Simulation summary

Ga4Sb3As (I-42m) | r²SCAN+rVV10 | E_form: -0.2 eV atom⁻¹
Ca2Ru3O8 (R3m) | r²SCAN | bulk modulus K: 132 GPa
Sc7HfV7O28(CO4) (Fmm2) | HSE | magnetic moment: 0.0 μ_B/atom
Hf6ON2 (P-31m) | HSE | calculated band-gap energy: 0.0 eV